First-principles data

Within DD-RSH-CAM, an antimony-on-titanium substitution in rutile TiO2 in P42/mnm (remark: a further charge may be stable; this method missed its lab check) is found to have a maximum stable charge state of 1 e and a lowest stable charge state of 0.00 e. Within B2GP-PLYP-D3(BJ)//ωB97X-D3(BJ), gaseous Cu(hfac)(vtms) (name: (hexafluoroacetylacetonato)(vinyltrimethylsilane)copper) (remark: not checked against measurements) is found to have a vertical electron affinity of 0.70 eV, an adiabatic electron affinity (AEA) of 1.36 eV and a vertical detachment energy (VDE) of the anion of 1.68 eV. Within ωB97M-V//ωB97X-D3(BJ), anion dissociation (CFBr2⁻ → CBr2⁻ + F, gas phase) (remark: not checked against measurements) is found to have an E_diss at 0 K of 4.70 eV. Within r2SCAN + Kubo-Greenwood on PBEsol geometries, hydrogen atoms randomly occupying nitrogen lattice sites in tetragonal Mo2N in I41/amd (36% of N sites, equivalent to 12.0 per 100 total lattice sites, no thermal vibrations, isotropic average) (remark: not checked against measurements; the perfect host distorts too; even the perfect host changes shape in PBEsol, so it may not keep this structure) is found to have a residual resistivity ρ_0 of 73.8 μΩ·cm and a specific residual resistivity of the defects ρ_0/c of 6.2 μΩ cm per % of sites. Within RPBE on rescaled rev-vdW-DF2 geometries, Pt in place of one Cu atom 3.5 Å below the Al-terminated θ-CuAl2(001) surface (remark: the same calculation in rev-vdW-DF2 missed its lab check on pure metals) is found to have a substitutional energy of Pt at the Cu site (μ_Pt and μ_Cu from the pure solids) of -1.86 eV. the gas-phase reaction NiCp2 + H2O → NiCp(OH) + CpH was studied in transition-state theory on CCSD(T)//PBE0-D3(BJ) (remark: not checked against measurements; the program warned about an electronic state; the barrier from the reactants' complex may be much higher), where its log10 of the rate per molecule in s⁻¹ at a co-reactant partial pressure of 100 Pa and 200 °C equals -12.4, its log10 of the rate per molecule in s⁻¹ at a co-reactant partial pressure of 100 Pa and 300 °C equals -9.7 and its log10 of the rate per molecule in s⁻¹ at a co-reactant partial pressure of 100 Pa and 400 °C equals -7.7. Within hybrid DFT (HSE06), interstitial N in bixbyite In2O3 in Ia-3 (charge 0, spin 1/2, about C1 symmetry, nucleus: O with 4 In at 2.14 to 2.25 Å, 2.78 Å from the atom with the most spin) is found to have an isotropic part of the ¹⁷O hyperfine tensor of -6.72 MHz, a ¹⁷O anisotropic HFCC A_aniso (A∥ = A_iso + 2A_aniso) of -3.43 MHz, a nuclear quadrupole coupling constant of ¹⁷O of 2.21 MHz, a η_Q of 0.34, a local spin population from Voronoi analysis of 0.018 electrons and a site-projected net spin of s character (PAW sphere) of 0.001 electrons. A C atom (bonded to 3 H and C) of intact adsorbed Pt(MeCp)Me3 on clean C54 TiSi2(001) surface (adsorbed at an areal density of 0.64/nm²) was studied in r2SCAN+rVV10 (remark: the thin slab distorts; the surface is metastable, as it has a lower form; partly dissociated, with a bond stretched by over 18%; at best metastable, as a reacted form is lower), where its shortest C–H bond equals 1.09 angstrom, its C-H bond length (max) equals 1.10 angstrom, its internuclear distance of the carbon-carbon bond equals 1.49 angstrom and its vertical distance above the highest heavy atom of the adsorbate-free surface equals 3.0 angstrom.